Computed values

When amorphous InGaZnO4 (quenching rate = 3 K/ps) with one O atom replaced by Cl (on a threefold-coordinated O site with Ga neighbors at 1.89, 1.89 and 1.92 Å in the pristine host) is calculated with HSE06 (relaxed in HSE06) (remark: a learned potential made the glass; not checked against measurements; one site in one model; includes a lasting rearrangement of the glass), the transition level below conduction band (+1/-1) is -0.76 eV.
When the reaction [C7H17NO2Si]H* + HfCl4 → [C7H17NO2Si]HfCl3* + HCl at a full inhibitor layer of (3-aminopropyl)triethoxysilane (bound by APTES + H* → SiC7H18NO2* + C2H6O; 1.4 per nm²) on amorphous SiO2 with 4.1 OH per nm² (1.45 nm² cell) is calculated with r2SCAN+rVV10 (remark: not checked against measurements; from a constrained structure, not a true saddle; one patch of a glass that a learned potential made; the products lie above the transition state; the slab has a lower form), the transition-state energy (relative to the separated reactants) is 0.31 eV.